When tetragonal YCo2Si2 (space group I4/mmm) is calculated with DFT (r2SCAN), the resistivity times mean free path along worst axis is 18.3 ×10⁻¹⁶ Ω m².
We ran DFT (r2SCAN) on orthorhombic MoNi2Rh (space group Pnma) and found that its resistivity times mean free path along worst axis is 23.7 ×10⁻¹⁶ Ω m².